Simulation summary

formula & space group & case & theory & remark & result \\
\hline
InGaZnO4 & - & recoiling O atom, layered, Ga/Zn-ordered structure, axes b < a < c, bonded to 2 Ga and 2 Zn, 182-atom cell at 0 K, kicked along [-0.03 -1 -0.16], 44° from pointing at a bonded neighbour, on a line that passes 0.7 Å from the Ga atom 3.9 Å ahead, one trajectory after a recoil of 17.2 eV & r2SCAN molecular dynamics & may be off, as a trajectory didn't conserve energy well; may depend on the k-points and the cell's size & potential energy over the perfect crystal's (at 28.67 fs) 11.08 eV; potential energy over the perfect crystal's (at 43.31 fs) 12.22 eV; potential energy over the perfect crystal's (at 64.56 fs) 11.05 eV; potential energy over the perfect crystal's (at 94.89 fs) 12.58 eV; potential energy over the perfect crystal's (at 138.84 fs) 12.28 eV; potential energy over the perfect crystal's (at 209.36 fs) 10.97 eV \\
GaSb & No. 216 & Sb primary knock-on atom (PKA), PKA coordinated by 4 Ga, 144-atom supercell, 0 K, recoil about 3° off [110] and 33° from the direction to a bonded neighbor, impact parameter 0.2 Å with the Sb atom 4.3 Å ahead, single trajectory, PKA energy 15.7 eV & r2SCAN molecular dynamics & - & potential energy over the perfect crystal's (at 76.39 fs) 7.97 eV; potential energy over the perfect crystal's (at 117.43 fs) 10.44 eV; potential energy over the perfect crystal's (at 174.83 fs) 12.18 eV; potential energy over the perfect crystal's (at 257.33 fs) 12.68 eV; potential energy over the perfect crystal's (at 384.83 fs) 9.63 eV; potential energy over the perfect crystal's (at 579.79 fs) 8.56 eV \\
BN & - & B primary knock-on atom (PKA), hexagonal BN structure, bonded to 3 N, 192-atom cell at 0 K, at r2SCAN+rVV10's lattice, kicked about 3° off [0001], 88° from pointing at a bonded neighbour, on a line that passes 0.2 Å from the N atom 3.2 Å ahead, one trajectory after a recoil of 39.1 eV & RPBE on r2SCAN geometries & not checked against measurements & potential energy over the perfect crystal's (at the trajectory's highest frame) 28.73 eV \\
ordered In$_{0.5}$Ga$_{0.5}$As & - & As primary knock-on atom (PKA), CuAu-ordered zinc blende structure, bonded to 2 Ga and 2 In, 144-atom cell at 0 K, kicked along [1 -0.15 -0.7], 42° from pointing at a bonded neighbour, on a line that passes 1.1 Å from the As atom 4.2 Å ahead, one trajectory after a recoil of 15.7 eV & r2SCAN molecular dynamics & - & potential energy over the perfect crystal's (at 6.56 fs) 0.80 eV; potential energy over the perfect crystal's (at 8.38 fs) 1.28 eV; potential energy over the perfect crystal's (at 12.11 fs) 2.47 eV; potential energy over the perfect crystal's (at 18.08 fs) 4.25 eV; potential energy over the perfect crystal's (at 26.76 fs) 4.50 eV; potential energy over the perfect crystal's (at 40.39 fs) 5.02 eV \\
Si$_{2}$N$_{2}$O & - & O primary knock-on atom (PKA), sinoite phase, lattice parameters c < b < a, knock-on atom bound to 2 Si, supercell of 200 atoms at 0 K, launched with 18.8 eV in the [-0.18 0.26 1] direction, 61° from head-on toward a bonded neighbour, N atom 2.5 Å ahead and 1.3 Å off the launch line, single run & r2SCAN molecular dynamics & - & potential energy over the perfect crystal's (at 2.99 fs) 1.12 eV; potential energy over the perfect crystal's (at 3.74 fs) 1.61 eV; potential energy over the perfect crystal's (at 6.02 fs) 3.03 eV; potential energy over the perfect crystal's (at 8.4 fs) 4.89 eV; potential energy over the perfect crystal's (at 12.73 fs) 9.35 eV; potential energy over the perfect crystal's (at 19.43 fs) 12.26 eV \\